Simulation summary

KCuO (I41/amd) by HSE06 -> calculated Eg^dir 2.54 eV
LiZnBO3 (P-1) by HSE06 -> calculated Eg^dir 5.78 eV
CsICl2 (Pnnm) by HSE06 -> calculated Eg^dir 3.56 eV
IrAsSe (P2_13) by PBE -> calculated Eg^dir 1.73 eV
CsMnCl4 (P4/mbm) by r2SCAN+U+rVV10 -> calculated Eg^dir 1.15 eV
EuIF (R-3m) by r2SCAN+rVV10 -> calculated Eg^dir 0.73 eV
Ba2PdO3 (Immm) by HSE06 -> calculated Eg^dir 2.18 eV, density 6.84 g cm⁻³
cubic perovskite RbPdF3 by HSE06 -> calculated Eg^dir 4.03 eV
Cu2B6S3 (I4122) by r2SCANh -> calculated Eg^dir 2.48 eV, density 3.48 g cm⁻³, formation energy with respect to competing phases 80 meV per atom
RbLiHgCl4 (I-4) by HSEsol -> calculated Eg^dir 4.58 eV, density 3.44 g cm⁻³, formation energy with respect to competing phases 25 meV per atom
CdGa2GeN4 (I-4) by r2SCANh -> calculated Eg^dir 2.01 eV, density 6.53 g cm⁻³
AgCN (R3m) by HSE06 -> calculated Eg^dir 4.68 eV
Th2PaO6 (Immm) by r2SCAN -> calculated Eg^dir 0.46 eV
Rb2MnF4 (I-42m) by r2SCAN+U -> calculated Eg^dir 3.28 eV
Cs2ThMoO6 (Fm-3m) by HSE06 -> calculated Eg^dir 3.21 eV, density 7.25 g cm⁻³, formation energy with respect to competing phases 317 meV per atom
MgIrO3 (R-3) by HSE06 -> calculated Eg^dir 0.77 eV
PdTeS (Pc) by HSE06 -> calculated Eg^dir 1.01 eV
TlIr2Te2Cl3 (Cmcm) by HSE06 -> calculated Eg^dir 2.14 eV
NaZnB2O4F (P2_1) by HSE06 -> calculated Eg^dir 5.87 eV
TlScS2 (P6_3/mmc) by HSE06 -> calculated Eg^dir 2.86 eV, density 5.53 g cm⁻³, formation energy with respect to competing phases 26 meV per atom
ZnZrTa2O8 (P2) by HSE06 -> calculated Eg^dir 5.46 eV
CdWCl6 (P-6m2), no spin by r2SCAN+D4 -> calculated Eg^dir 0.38 eV
Rb2MgNi2Se4 (Fmmm) by r2SCAN+rVV10 -> calculated Eg^dir 0.87 eV
RbInAl2 (C2) by HSE06 -> calculated Eg^dir 0.53 eV
IrCu3H6 (R-3c) by r2SCAN -> calculated Eg^dir 0.21 eV
Li2Si3C3 (P3m1) by r2SCAN -> calculated Eg^dir 0.54 eV
NaBF4 (Pmn2_1) by HSE06 -> calculated Eg^dir 10.25 eV, density 2.40 g cm⁻³, formation energy with respect to competing phases -188 meV per atom [experiment: NaBF4 (phase not stated): density 2.47 g/cm³ (298 K, orthorhombic crystals)]
Tl2CdHfSe4 (I-42m) by PBEsol -> calculated Eg^dir 1.30 eV
K2AlH5 (P4/mmm) by HSE06 -> calculated Eg^dir 3.70 eV, density 1.47 g cm⁻³
AuPTe (P21) by HSE06 -> calculated Eg^dir 1.19 eV
HfSeS2 (P2_1/m) by HSE06+D3 -> calculated Eg^dir 1.17 eV, density 6.42 g cm⁻³
chalcopyrite ZnGeSb2 (I-42d) by HSE06 -> calculated Eg^dir 0.51 eV